{"formula": "MgGe", "sg": "P4/mmm", "xc": "DFT-r2SCAN", "B_0 [GPa]": 62}
{"formula": "ScGa2RhO6", "sg": "P21/m", "xc": "DFT-r2SCAN", "B_0 [GPa]": 171}